Simulation summary

When AsCa2F (Pmmn, no. 59) is calculated with r²SCAN, the hole conductivity effective mass (directional harmonic mean) is 0.365 m₀. When Sr2Sb2O2S3 (C2/m) is calculated with r²SCAN, the hole conductivity effective mass (directional harmonic mean) is 0.563 m₀. When Cs3KLi2P2 (Pm) is calculated with HSE06 (remark: doubtful), the hole conductivity effective mass (directional harmonic mean) is 1.999 m₀. We ran LDA on BaBi2S2O4 (C2) and found that its hole conductivity effective mass (directional harmonic mean) is 1.656 m₀ and its enthalpy of mixing ΔH_mix from the P-31m end members BaBi2O6 and BaBi2S6 is -20.86 meV/atom. We ran GLLB-SC on Hf2N2Se (Immm, no. 71) and found that its hole conductivity effective mass (directional harmonic mean) is 0.343 m₀. When InAl4N5 (Imm2) is calculated with PBEsol, the hole conductivity effective mass (directional harmonic mean) is 1.084 m₀, the Voigt–Reuss–Hill shear modulus is 102.2 GPa, the Hill Young's modulus E_H is 259.2 GPa, the Poisson's ratio (Voigt–Reuss–Hill average) is 0.268 and the empirical Vickers hardness estimate is 15.44 GPa. We ran r²SCAN on NbO6SbSr (P312, no. 149) (remark: doubtful: two programs disagree under PBEsol) and found that its hole conductivity effective mass (directional harmonic mean) is 6.860 m₀. When Be3CdTe6Zn2 (P3m1, no. 156) is calculated with PBEsol, the hole conductivity effective mass (directional harmonic mean) is 0.358 m₀, the Voigt–Reuss–Hill shear modulus is 26.24 GPa, the Hill Young's modulus E_H is 67.35 GPa, the c11 is 86.28 GPa and the c12 is 33.88 GPa. When AlInMgS2Se2 (C2, no. 5) is calculated with optB88-vdW, the hole conductivity effective mass (directional harmonic mean) is 1.131 m₀. We ran r2SCAN+D3(BJ)-ATM on N6Zn (C2, no. 5) and found that its hole conductivity effective mass (directional harmonic mean) is 1.752 m₀. When ordered BaHf0.5Zr0.5SiO5 (P-1, no. 2) is calculated with HSE06 (remark: doubtful), the hole conductivity effective mass (directional harmonic mean) is 1.598 m₀. When O4Sc4Se3 (Amm2, no. 38) is calculated with OFR2, the hole conductivity effective mass (directional harmonic mean) is 0.092 m₀.